First-principles data

With r2SCAN, we obtain for the (112) surface of Mo3Mn in P4/mmm a WF of 4.0 eV.

Calculations on ε-Fe<sub>2</sub>N(11-21) with r2SCAN yield a WF of 4.5 eV.

With r2SCAN, we obtain for CaIn(110) in Pm-3m, #221 a WF of 3.2 eV.

Calculations on Na<sub>2</sub>HgSn(10-11) in P6<sub>3</sub>/mmc, #194 with r2SCAN+rVV10 yield a WF of 2.9 eV.

Calculations on LuMn<sub>4</sub>Si<sub>2</sub>(100) in P4<sub>2</sub>/mnm, #136 with r2SCAN yield a WF of 3.7 eV.

With r2SCAN, we obtain for the (1-22) surface of Ti6Ni5Ga in P-1 a WF of 4.1 eV.

Calculations on LiV<sub>3</sub>Te<sub>4</sub>(11-20) in P6<sub>3</sub>/mmc, #194 with r2SCAN+rVV10 yield a WF of 4.6 eV.

With r2SCAN+rVV10, we obtain for HgGeSe(100) in P2<sub>1</sub>/m, #11 a WF of 4.3 eV.